Simulation summary

thermal-mode ALD Mo on Mo(110) (precursor: MoF₅, co-reactant: (CH₃)₂NNH₂), doses: 10 Pa for 2 s then 100 Pa for 10 s, with 5 s purges by a mean-field microkinetic model on RPBE//rev-vdW-DF2 (worse than guessing on published processes) (remark: this model missed its lab check; no growth of Mo, with solid C favoured; that may be false, as this functional puts deposition too far uphill) → net Mo growth per cycle (400 °C) -0.069 atoms/nm²
near-interface Si dangling-bond defect (two Ge neighbors, one Si neighbor) in HfO<sub>2</sub>/SiO<sub>2</sub>/strained Si<sub>0.75</sub>Ge<sub>0.25</sub>(001) (lattice-matched in plane to Si), 0.6 Å into the Si0.75Ge0.25 from interface 4, the lower (001) face of Si0.75Ge0.25 against SiO2, total charge 0, reaction: Si• + HCl → Si-Cl + H by RPBE (remark: one path at one site in one model; a route with other bond changes is lower; the released atom ends up bonded, not free; not checked against measurements) → forward barrier 0.31 eV, reverse barrier 0.71 eV
hydroxylated tetragonal SrTiO3(001), SrO-ended, with 3.3 OH that bridge two Sr and 3.3 lattice OH per nm² by r²SCAN ΔSCF on r²SCAN+rVV10 geometries (remark: its lab check passed, but had no case like this; the real surface's full reconstruction is left out; the surface is metastable, as it has a lower form) → core-level O 1s binding energy (interior line, about 5 Å deep, from the vacuum level, calibrated to one measured line) 532.48 eV
surface reaction CH<sub>3</sub>NC(a) → CH<sub>2</sub>NC(a) + H(a) over RhAl(110) by non-spin-polarized r²SCAN+rVV10//rev-vdW-DF2 (remark: the same calculation in rev-vdW-DF2 missed its lab check; these minima needn't be the lowest) → forward barrier from the local minimum just before the transition state 1.500 eV, reverse barrier from the local minimum just after the transition state 0.063 eV